{"compound": "Cu3Au-type TiZn3(111) slab", "system": "4.5 Å film", "method": "DFT-PBE", "remark": "doubtful", "density of states within about 0.2 eV of the Fermi energy [states/eV per atom]": 0.659}
{"compound": "WRuN", "space_group": "P4/nmm", "system": "(100) surface, 4.2 Å film", "method": "DFT-PBEsol", "density of states within about 0.2 eV of the Fermi energy [states/eV per atom]": 0.646}
{"compound": "Co3Fe", "system": "(001)-oriented film, about 8 Å thick ({111} on the underlying cubic axes), with Cu for the outermost Fe", "method": "DFT-PBEsol", "density of states within about 0.2 eV of the Fermi energy [states/eV per atom]": 1.129, "electron spin polarization in an energy window around EF [%]": -70.42, "highest spin moment of any atom [μ_B]": 1.668}
{"compound": "Ni2Ga3", "space_group": "P-3m1", "system": "(0001) surface, 14.8 Å film", "method": "DFT-PBEsol", "density of states within about 0.2 eV of the Fermi energy [states/eV per atom]": 0.279}
{"compound": "FeB-type HfSi", "space_group": "Pnma", "method": "AM05", "density of states within about 0.2 eV of the Fermi energy [states/eV per atom]": 0.226}
{"compound": "CoAl6", "space_group": "Immm", "method": "DFT (LDA)", "density of states within about 0.2 eV of the Fermi energy [states/eV per atom]": 0.337}
{"compound": "L12 FePd3", "experiment": "ordered moment 3 μB (Cu3Au (L1_2) type, ordered, for Fe, extrapolated to 0 K, neutron diffraction and magnetization)", "method": "DFT-PBE", "density of states within about 0.2 eV of the Fermi energy [states/eV per atom]": 0.851, "mean Fermi speed [10⁵ m/s]": 3.099, "electron spin polarization in an energy window around EF [%]": -46.78, "highest spin moment of any atom [μ_B]": 3.292}
{"compound": "Ga3Ti", "system": "(100)-oriented film, about 8 Å thick", "method": "DFT-PBEsol", "density of states within about 0.2 eV of the Fermi energy [states/eV per atom]": 0.730}
{"compound": "beta-LiPb(110) slab", "system": "12.4 Å film", "method": "DFT-PBE", "remark": "doubtful: the k-mesh, or the interpolation on it, may be too coarse", "density of states within about 0.2 eV of the Fermi energy [states/eV per atom]": 0.279}
{"compound": "NTi", "method": "DFT-PBEsol", "density of states within about 0.2 eV of the Fermi energy [states/eV per atom]": 0.419, "mean Fermi speed [10⁵ m/s]": 7.124}
{"compound": "Ni2InSb", "space_group": "Pmn21", "method": "DFT-PBEsol", "density of states within about 0.2 eV of the Fermi energy [states/eV per atom]": 0.386}
{"compound": "CN2Nb3(010) slab", "space_group": "Immm", "system": "8.9 Å film", "method": "DFT-PBE", "density of states within about 0.2 eV of the Fermi energy [states/eV per atom]": 0.468}
{"compound": "NiRuSi", "space_group": "P-62m", "method": "DFT (r2SCAN)", "density of states within about 0.2 eV of the Fermi energy [states/eV per atom]": 1.020}
{"compound": "Al3Cu2Ir(010) slab", "space_group": "Cmmm", "system": "6.3 Å film", "method": "DFT-PBEsol", "density of states within about 0.2 eV of the Fermi energy [states/eV per atom]": 0.366}
{"compound": "Ti", "system": "(0001) film, about 14 Å thick, with Ag for the outermost Ti", "method": "DFT-PBE", "density of states within about 0.2 eV of the Fermi energy [states/eV per atom]": 1.019}
{"compound": "CrB-type CaSi(001) slab", "space_group": "Cmcm", "system": "9.7 Å film", "method": "DFT-PBEsol", "remark": "doubtful", "density of states within about 0.2 eV of the Fermi energy [states/eV per atom]": 0.250}
{"compound": "Fe3CoPdNi", "space_group": "Amm2", "system": "(010) surface, 3.6 Å film", "method": "DFT (LDA)", "density of states within about 0.2 eV of the Fermi energy [states/eV per atom]": 1.179, "electron spin polarization in an energy window around EF [%]": -63.63, "highest spin moment of any atom [μ_B]": 2.814}
{"compound": "N2TaTi2W", "space_group": "P4mm", "method": "DFT-PBEsol", "density of states within about 0.2 eV of the Fermi energy [states/eV per atom]": 0.780, "G_VRH [GPa]": 114.6, "Hill Young's modulus EH [GPa]": 296.5, "elastic stiffness constant C11 [GPa]": 435.5, "elastic stiffness constant C12 [GPa]": 187.8, "elastic stiffness constant C13 [GPa]": 166.7}
{"compound": "Ge2PbSi(11-20) slab", "space_group": "R3m", "system": "6.3 Å film", "method": "RPBE", "density of states within about 0.2 eV of the Fermi energy [states/eV per atom]": 0.273}
{"compound": "B31 MnP(001) slab", "system": "8.8 Å film", "method": "DFT-PBE", "density of states within about 0.2 eV of the Fermi energy [states/eV per atom]": 0.633, "electron spin polarization in an energy window around EF [%]": -37.87, "highest spin moment of any atom [μ_B]": 2.255}
{"compound": "CuI8Ni3", "space_group": "C2/m", "system": "2D slab, 2 layers", "method": "PBE+D3(BJ)", "density of states within about 0.2 eV of the Fermi energy [states/eV per atom]": 0.495, "electron spin polarization in an energy window around EF [%]": 63.74, "highest spin moment of any atom [μ_B]": 1.161}
{"compound": "CaLiMg2(110) slab", "space_group": "P4/mmm", "system": "10.2 Å film", "method": "DFT-PBEsol", "remark": "doubtful", "density of states within about 0.2 eV of the Fermi energy [states/eV per atom]": 0.819}
{"compound": "L11 CoPt(11-20) slab", "system": "5.4 Å film", "method": "DFT-PBEsol", "density of states within about 0.2 eV of the Fermi energy [states/eV per atom]": 1.312, "electron spin polarization in an energy window around EF [%]": -73.72, "highest spin moment of any atom [μ_B]": 2.035}
{"compound": "Zr2PtNi", "space_group": "P21/m", "system": "(010) surface, 4.2 Å film", "method": "DFT-PBE", "density of states within about 0.2 eV of the Fermi energy [states/eV per atom]": 0.957}
{"compound": "orthorhombic GeNi", "method": "DFT (r2SCAN)", "density of states within about 0.2 eV of the Fermi energy [states/eV per atom]": 0.257}
{"compound": "LaSbTe(001) slab", "space_group": "P4/nmm", "system": "9.4 Å film", "method": "DFT (LDA)", "remark": "doubtful", "density of states within about 0.2 eV of the Fermi energy [states/eV per atom]": 0.163}
{"compound": "HfRu", "system": "(110)-oriented film, about 11 Å thick, with Li for the outermost Hf", "method": "PBEsol+SOC", "density of states within about 0.2 eV of the Fermi energy [states/eV per atom]": 0.788}
{"compound": "FeCo2Ni2", "system": "(100) film, about 11 Å thick (on the ordered crystal's own axes), with Cu for the outermost Co", "method": "DFT-PBEsol", "density of states within about 0.2 eV of the Fermi energy [states/eV per atom]": 0.991, "electron spin polarization in an energy window around EF [%]": -65.93, "highest spin moment of any atom [μ_B]": 2.654}
{"compound": "NbNiSi", "space_group": "P42/mmc", "method": "AM05", "density of states within about 0.2 eV of the Fermi energy [states/eV per atom]": 1.040}
{"compound": "Mg5Au", "space_group": "R32", "system": "(10-10) surface, 9.3 Å film", "method": "DFT-PBE", "remark": "doubtful", "density of states within about 0.2 eV of the Fermi energy [states/eV per atom]": 0.403}
{"compound": "CrPdSb2", "space_group": "P-3m1", "method": "DFT-PBEsol", "density of states within about 0.2 eV of the Fermi energy [states/eV per atom]": 0.657, "mean Fermi speed [10⁵ m/s]": 5.153, "electron spin polarization in an energy window around EF [%]": -8.16, "highest spin moment of any atom [μ_B]": 2.887}
{"compound": "Ni3IrGe2Si2", "space_group": "I4mm", "system": "(100) surface, 4.6 Å film", "method": "DFT (r2SCAN)", "remark": "doubtful", "density of states within about 0.2 eV of the Fermi energy [states/eV per atom]": 0.401}